DFT results

Task: estimate the HSE06 with 30% exact exchange result for CuP5Sn3Zn (C2, monoclinic) (share: 30).
Answer: HSE06 bandgap (30% HF exchange) 1.16 eV